At the ωB97X-D3(BJ) level, gaseous NbH(NH2)Cp(CO)3 shows a net dipole moment of 2.44 D.
At the harmonic transition-state theory on r²SCAN+rVV10//rev-vdW-DF2 level, SiH<sub>3</sub>CH<sub>3</sub>* dissociation into SiH<sub>2</sub>CH<sub>3</sub>* and H* on Si-terminated NbSi<sub>2</sub>(10-12) with 6.5 preadsorbed Br atoms per nm² (slab area 1.53 × 10⁻¹⁴ cm² per cell) (remark: the same calculation in rev-vdW-DF2 missed its lab check on clean surfaces' barriers; the surface itself rearranges) shows a log10(k<sub>rev</sub>/s⁻¹) at 300 °C, per site at unit coverages of 4.3 and a log10 of the reactive sticking coefficient at 300 °C, neglecting site blocking by the layer of -8.0.
At the r²SCAN + defect scattering theory level, interstitial N next to a vacancy of Al in Al3Ti (space group I4/mmm) (vacancy on the 4d Al site, D022 structure) (remark: not checked against measurements) shows a Δρ<sub>0</sub>,avg/c in the dilute limit of 25.0 μΩ cm per at.%, a residual resistivity increase per at.% of defects along [100], dilute limit of 25.0 μΩ cm per at.% and a Δρ<sub>0</sub>,c per at.% in the dilute limit of 25.0 μΩ cm per at.%.
At the r²SCAN level, the O–Hf complex (O<sub>i</sub>–Hf<sub>Zr</sub>) in baddeleyite (ZrO<sub>2</sub>) (q = +2) (remark: such values missed their lab check) shows an O 1s binding energy shift from the defect-free crystal in the initial-state approximation, for one atom 3.1 Å from the defect centre (lower value of 2 site types at this distance) of 0.26 eV, an initial-state O 1s core-level shift (CLS, binding-energy scale) from pristine bulk for one atom in the shell 3.1 Å from the defect center, higher in value of the shell's 2 site classes of 0.39 eV, an initial-state O 1s core-level binding energy shift relative to the pristine crystal for an atom 3.3 Å from the defect center of 0.52 eV, an initial-state O 1s core-level binding energy shift relative to the pristine crystal for an atom 3.4 Å from the defect center of 0.39 eV, an initial-state O 1s core-level binding energy shift relative to the pristine crystal for an atom 3.5 Å from the defect center of 0.35 eV and an initial-state O 1s core-level binding energy shift relative to the pristine crystal for an atom 4.0 Å from the defect center of 0.60 eV.
At the r²SCAN-D4//ωB97X-D3(BJ) level, the gas-phase reaction Mo(CO)5 + C6H5OH → MoH(OC6H5)(CO)5 (second reactant: a molecular model of a phenolic hydroxyl; surface modeled: an oxidised carbon mask, or a resist) (remark: not checked against measurements; the path may end in a higher isomer of the product) shows a 298 K reaction enthalpy of 4.1 kJ/mol.
At the r²SCAN-D4//ωB97X-D3(BJ) level, the addition reaction Ta((CH<sub>3</sub>)<sub>3</sub>CN)(N(CH<sub>3</sub>)<sub>2</sub>)3 + BCl<sub>3</sub> → Ta(BCl<sub>2</sub>NC(CH<sub>3</sub>)<sub>3</sub>)(N(CH<sub>3</sub>)<sub>2</sub>)3Cl in the gas phase (remark: not checked against measurements; a lower saddle may exist) shows a 298 K enthalpy of the transition structure for elementary step 1 of 2 on the singlet PES relative to infinitely separated reactants of -6.5 kJ/mol.
According to transition-state theory on RPBE with r²SCAN+rVV10's prefactor, isolated Mg(ads) at step B (triangular microfacet) of Ag(111) (remark: the same calculation in r2SCAN+rVV10 missed its lab check on barriers; only a scale, as the barrier is under 3 kT) has a terrace diffusion hop rate per path at 25 °C of 6.9e+11 s⁻¹, a terrace diffusion hop rate per path at 100 °C of 8.6e+11 s⁻¹, a terrace diffusion hop rate per path at 250 °C of 1.1e+12 s⁻¹ and a terrace diffusion hop rate per path at 400 °C of 1.3e+12 s⁻¹.
At the r²SCAN on r²SCAN+rVV10 geometries level, an I atom (in I3Si; bonded to Si; one of 3 alike) of the adsorbed product of the step N-H* + SiI4 → N-SiI3* + HI on β-Si<sub>3</sub>N<sub>4</sub>(0001) (6.0 NH<sub>2</sub>/nm², 6.0 NH/nm²) (at a coverage of 0.67/nm²) (remark: the product may have lower forms) shows a Bader atomic charge q(I) in the electronic ground state of -0.54 e, a final-state Bader charge of I, including the core-hole charge of 0.10 e, an extra electrons in the adsorbate's Bader volumes with the core hole relative to the ground state (overestimate of charge transfer) of 0.17 and a full span of initial-state I 3d5/2 XPS shifts within the set of like atoms (highest − lowest) of 0.26 eV.
According to rev-vdW-DF2, the dissociation of adsorbed CO<sub>2</sub> into adsorbed CO and O on O-precovered Ir(211) (9.1 O atoms per nm²) (slab area 1.09 × 10⁻¹⁴ cm² per cell) (remark: this method missed its lab check on clean surfaces' barriers; the layer has a lower arrangement that the search missed; the layer rearranges into a higher form than its reference, and a lower one may exist; the search may have missed a lower arrangement of the layer) has an activation energy from the adsorbed reactant of 1.24 eV and an energy of the activated complex relative to the reactant in the gas phase of 0.99 eV.
According to HSE06, an As dangling bond (back-bonded to two Ga and one In) near the Al<sub>2</sub>O<sub>3</sub>/In<sub>0.5</sub>Ga<sub>0.5</sub>As(110) interface (1.1 Å into the In0.5Ga0.5As from interface 2, the lower (110) face of In0.5Ga0.5As against Al2O3, total charge 0, reaction: As-H → bare As + H on a nearby anion) (remark: one path at one site in one model; an end point may not be fully relaxed; more than one step, with one saddle converged; the path dips below its start; not checked against measurements) has a forward activation energy of 0.91 eV.
At the RPBE//rev-vdW-DF2 level, the reaction HfH(NH)* → HfH* + NH* on Hf/N-terminated HfN(100) shows an activation energy from the adsorbed reactant of 2.40 eV.
At the RPBE//r²SCAN+rVV10 level, the reaction AlCl3(g) + NH2* → NH(AlCl2)* + HCl(g) (exchange with a surface group; the two bonds swap partners) at a surface In atom on H-passivated InN(0001), except at the reaction site (H coverage of 3/4 monolayer, adjacent In-H group, surface supercell of 1.30 nm²) (remark: not checked against measurements; a higher saddle may lie on the way; other bonds change too; the saddle covers only a later part of the step; the saddle may be that of another motion; the surface rearranged as it relaxed) shows a reaction barrier starting from an intermediate, E<sub>act</sub> of 2.29 eV, a TS energy vs. separated reactants of 0.40 eV and an energetic span δE, max(E<sub>j</sub> − E<sub>i</sub>) with state j after state i, desorption included of 2.29 eV.
According to ωB97M-V//r²SCAN+rVV10, the etch reaction MnCl2(s) + HI(g) → MnClI(g) + HCl(g) of MnCl<sub>2</sub> bulk (space group R-3m) (remark: only r2SCAN+rVV10 has a lab check's verdict) has an overall reaction energy per atom removed of 2.33 eV.
At the DD-PBE0 on HSE06 geometries level, Tc on Si's site in alpha-quartz SiO2 (space group P3221) (charge -1, spin 2, about C2 symmetry) shows a total oxygen spin population of 0.62 electrons, a total silicon spin population of 0.04 electrons and a total technetium spin population of 3.34 electrons.
At the RPBE on r²SCAN geometries level, interstitial Be in Ni2Si (space group Pnma) (remark: not checked against measurements) shows a solution energy of Be relative to bulk Be of 1.96 eV.
According to r²SCAN, an O atom (bonded to 4 In; 2.83 Å from the defect) at an O vacancy holding one H (charge +1; as H on metal; the missing O was bonded to 4 In; nearest metals In at 2.1 Å, In at 2.1 Å, In at 2.4 Å, In at 2.5 Å and In at 3.5 Å) in amorphous In2O3 (remark: such values missed their lab check; a learned potential made the glass) has a ¹⁷O quadrupole coupling C_Q (eQV_zz/h) of 1.33 MHz and an EFG asymmetry parameter η of 0.52.